Calculated properties

With a mean-field microkinetic model on RPBE//rev-vdW-DF2 (worse than guessing on published processes), we obtain for thermal ALD of CuAl2 on Al/Cu-terminated θ-CuAl2(101) from [CuCl]3, then Al(C2H5)3 (doses: 10 Pa for 2 s then 100 Pa for 10 s, with 5 s purges) (remark: this model missed its lab check; growth may be false or begin too cold, as the functionals may put it too far downhill; growth from the precursor alone may be false; saturation is unsure, as dense layers rebuild the surface; self-limited growth, off the film's composition) a net growth per cycle of aluminum at a deposition temperature of 100 °C of 0.00 atoms/nm², a net growth per cycle of copper at a deposition temperature of 100 °C of 0.43 atoms/nm², a net growth per cycle of aluminum at a deposition temperature of 200 °C of 0.00 atoms/nm², a net growth per cycle of copper at a deposition temperature of 200 °C of 2.0 atoms/nm², a net growth per cycle of aluminum at a deposition temperature of 300 °C of 0.050 atoms/nm² and a net growth per cycle of copper at a deposition temperature of 300 °C of 5.3 atoms/nm².

With a mean-field microkinetic model on r2SCAN+rVV10//rev-vdW-DF2 (worse than guessing on published processes), we obtain for thermal ALD of Ni2Al3 on Al-terminated Ni2Al3(10-11) from NiCp(NO), then Al(CH3)3, then H2 (doses: 10 Pa for 2 s then 100 Pa for 10 s then 100 Pa for 10 s, with 5 s purges) (remark: this model missed its lab check; growth from the precursor alone may be false; the model has no sink for the precursor's carbon, so any that stays limits growth; saturation is unsure, as dense layers rebuild the surface; no growth of Ni2Al3, with solid AlN favoured; that may be false, as this functional puts deposition too far uphill; the co-reactant alone keeps depositing its own metal) a net growth per cycle of aluminum at a deposition temperature of 300 °C of 0.00 atoms/nm² and a net growth per cycle of nickel at a deposition temperature of 300 °C of 0.00 atoms/nm².